DFT results

AlVO₃ in R3c was studied in r²SCANh, where its mean atomic volume equals 9.2 Å³ per atom. Within HSE, SrCuS2O6 in P21 is found to have a mean atomic volume of 13.9 Å³ per atom. Cu₃As₂ in C2/m was studied in r²SCAN+rVV10, where its mean atomic volume equals 15.5 Å³ per atom. Ba₃LaCuAs₄ in Pc was studied in r²SCAN, where its mean atomic volume equals 31.5 Å³ per atom. MgZnBeS₃ in P2₁/c was studied in r²SCAN+rVV10, where its mean atomic volume equals 17.3 Å³ per atom. Within r²SCAN, HfTaCrMn₂SiH₃ in Cm is found to have a mean atomic volume of 10.4 Å³ per atom. CaRu₂O₆ in Pnma was studied in r²SCAN, where its mean atomic volume equals 11.6 Å³ per atom. CaGaSb2 in C2/m was studied in r²SCAN, where its mean atomic volume equals 29.6 Å³ per atom. Within r²SCAN, CsInO₂ in I-42d is found to have a mean atomic volume of 21.0 Å³ per atom. Within r²SCAN, Ca₂CuSe₃ in P-3m1 is found to have a mean atomic volume of 24.1 Å³ per atom. NiCoSnS4 in P21 was studied in r²SCAN+rVV10, where its mean atomic volume equals 17.7 Å³ per atom. Within r²SCAN, NaAg₃O₂F₂ in Pbam (ISPIN = 1) is found to have a mean atomic volume of 13.3 Å³ per atom.